Calculated properties

* a-TiSi2O6, reaction Si-O + NH3 → Si-NH2 + H-O of one molecule with one Si-O bond, at one 1.64 Å bond between the attacked Si (bonded to 4 O) and the leaving O (bonded to 1 Si and 1 Ti, bond angle 140°), selected for its low transition state: PBE0-D3(BJ) on r2SCAN+rVV10 geometries (remark: not checked against measurements; a learned potential made the glass; other bonds change too; the search is unsure in glasses with a metal) energy of the pre-reaction complex relative to the gas-phase molecule and the bare glass -1.17 eV